* cristobalite-type GeO<sub>2</sub> [P4<sub>1</sub>2<sub>1</sub>2], neutral native O interstitial, 24-atom cell, Ge-rich growth conditions: PET-OMAD-S (machine-learned potential) E<sub>f</sub> 4.15 eV
* TaHfSe<sub>3</sub>Te [Pm], neutral vacancy on the Se sublattice (site 5 of 6), 24-atom supercell, elemental reference states: DFT-PBE (remark: doubtful: it includes the strain energy of another functional's geometry) E<sub>f</sub> 2.86 eV
* WPCl, neutral antisite P on the Cl sublattice in a sheet, 36-atom supercell, elemental reference states: DFT-PBEsol E<sub>f</sub> 1.53 eV
* GaMg<sub>6</sub>Sb [Pmm2], neutral vacancy on the Mg sublattice (site 4 of 4), 32-atom supercell, elemental reference states: DFT-r2SCAN (remark: doubtful) E<sub>f</sub> 0.23 eV
* NbSSe [Pm], neutral H at an interstitial site, 36-atom supercell, elemental reference states: r²SCAN+D3(BJ) E<sub>f</sub> -0.60 eV
* Ga<sub>4</sub>TeSe<sub>2</sub>S [P3m1], neutral antisite S on the Ga sublattice (site 3 of 4), 32-atom supercell, elemental reference states: PBE+D3 (remark: doubtful: it includes the strain energy of another functional's geometry) E<sub>f</sub> 2.12 eV
* ordered Ge<sub>0.875</sub>Si<sub>0.125</sub> [Amm2], neutral antisite Ge on the Si sublattice, 32-atom cell, Ge-rich growth conditions: SevenNet-l3i5 (machine-learned potential) E<sub>f</sub> -0.01 eV
* ordered Sn<sub>0.125</sub>Si<sub>0.375</sub>Ge<sub>0.5</sub> [P-43m], neutral antisite Si on the Ge sublattice, 32-atom supercell, elemental reference states: DFT-r2SCAN E<sub>f</sub> 0.05 eV